Computed values

We ran HSEsol on Sc$_4$Rh$_2$NiGa [R$\bar{3}$m, No. 166] and found that its electronic density of states near the Fermi level (within about 0.2 eV) is 0.434 states/eV per atom.